Calculated properties

We ran r2SCAN + spin-orbit coupling on C17H13BrO2Se in P-1 and found that its valence spin splitting is 0.00 meV, its valence spin splitting coefficient α is 0.00 eV Å, its conduction spin splitting is 0.00 meV and its conduction spin splitting coefficient α is 0.00 eV Å.
When YNb2Mn9 in C2/m is calculated with r2SCAN, the elastic constant (C44) is 62.4 GPa, the elastic constant (C55) is 75.2 GPa, the elastic constant (C66) is 76.4 GPa, the elastic constant (C15) is -1.8 GPa, the elastic constant (C25) is -4.9 GPa and the elastic constant (C35) is -6.9 GPa.
When tetragonal Al3 Co1 Cu2 in #123 is calculated with r2SCAN (remark: metallic, and in good metals electrons carry most of the heat), the bulk over shear modulus is 1.79, the longitudinal sound speed is 6.64 km/s, the transverse sound speed is 3.76 km/s, the mean sound speed is 4.18 km/s, the Debye temperature is 538 K and the minimum lattice thermal conductivity is 1.5 W/(m K).
We ran r2SCAN+rVV10 on triclinic C18H18AuN6NaO2S6 in #2 and found that its mean Bader charge (Na) is 0.89 e, its mean Bader charge (Au) is 0.38 e, its mean Bader charge (C) is 0.33 e, its mean Bader charge (O) is -1.27 e, its mean Bader charge (N) is -1.35 e and its mean Bader charge (H) is 0.06 e.
We ran r2SCAN on Pd6Si in Cmcm and found that its field gradient Vzz (Si) is 1.26 ×10²¹ V/m² and its field gradient's asymmetry (Si) is 0.98.
We ran r2SCAN on rhombohedral As1 Ni3 Zn2 in #166 and found that its nearest neighbours (Ni–As) is 2.28 Å and its nearest neighbours (Zn–Zn) is 2.59 Å.
When tetragonal Au1 Ga2 Ni1 Te4 in #82 is calculated with r2SCAN+rVV10, the nearest neighbours (Ni–Te) is 2.50 Å, the nearest neighbours (Ga–Te) is 2.65 Å and the nearest neighbours (Au–Te) is 2.71 Å.
We ran r2SCAN on EuHg in Pm-3m and found that its log moment slope with log volume is 0.04 and its hydrostatic bulk modulus is 41.3 GPa.
We ran r2SCAN on tetragonal Ba1 Ca2 In1 Rh1 in #123 and found that its field gradient Vzz (In) is -26.4 ×10²¹ V/m², its field gradient's asymmetry (In) is 0.00, its quadrupole coupling size (In) is 493 MHz and its highest NQR line (In) is 82.1 MHz.
When hexagonal Bi3 Zn3 Zr10 in #189 is calculated with r2SCAN, the plasma frequency is 2.14 eV, the rms Fermi velocity is 3.52 ×10⁵ m/s, the resistivity times mean free path is 40.6 ×10⁻¹⁶ Ω m², the lowest plasma frequency is 1.42 eV, the highest plasma frequency is 3.11 eV and the resistivity times mean free path along best axis is 22.2 ×10⁻¹⁶ Ω m².
When tetragonal Li2 O2 Pr1 Se2 Tb1 in #99 is calculated with r2SCAN, the nearest neighbours (Tb–O) is 2.26 Å, the nearest neighbours (Pr–O) is 2.35 Å and the nearest neighbours (Li–Se) is 2.52 Å.
When monoclinic Cu2 Ge1 Pd6 in #12 is calculated with r2SCAN, the permittivity at 633 nm (ε1) is -13 and the permittivity at 633 nm (ε2) is 20.